When TiTa$_{2}$Nb$_{4}$ (No. 12) is calculated with PET-OMAD-S (machine-learned potential), the G$_{VRH}$ is 19.63 GPa, the VRH-averaged elastic modulus E is 56.38 GPa, the ν (Hill average) is 0.436, the longitudinal acoustic velocity (polycrystalline average) is 4.033 km s⁻¹, the polycrystalline shear wave velocity is 1.357 km s⁻¹ and the Debye characteristic temperature from elastic data is 177.4 K.

We ran MACE-MPA-0 (machine-learned potential) on TaGe2 (Pnma) and found that its formation enthalpy is -0.17 eV atom⁻¹.

When LaAg$_{5}$Se$_{4}$ (No. 12) (-0.8% biaxial strain in the (100) plane) is calculated with r2SCAN meta-GGA, the a-axis lattice constant is 8.721 Å, the lattice constant b is 14.27 Å, the unit-cell parameter c is 4.366 Å, the crystal density is 6.770 g/cm3, the average nearest-neighbor distance is 2.691 Å and the distance from lanthanum to the closest atom in its first coordination shell is 3.018 Å.

We ran rev-vdW-DF2 on Ta2PdS6 (C2/m) (+0.75% biaxial strain in the (001) plane) and found that its average DOS within approximately ±0.2 eV of the Fermi level is 0.117 states/eV per atom.